Computed values

| formula | case | functional | remark | initial-state O 1s binding-energy shift (relative to its element's mean in the defect-free film) [eV] | initial-state O 1s binding-energy shift (relative to the same atom without the defect) [eV] |
|---|---|---|---|---|---|
| InGaZnO₄ with an amorphous structure | O atom (bonded to 1 Ga and 3 Zn; 3.89 Å from the defect) at interstitial H (charge -1; as a hydroxyl; nearest metals Zn at 2.4 Å, Zn at 2.4 Å, Zn at 2.5 Å, In at 2.7 Å and Ga at 2.8 Å) | r²SCAN | not checked against measurements; a learned potential made the glass; metals trap two of the electrons, and in HSE06 such forms are almost never as stable as charge +1; includes a lasting rearrangement of the glass; without the cell's charged background, about 0.2 eV higher per unit of positive charge; with the core hole its sign may differ | 0.13 | -0.21 |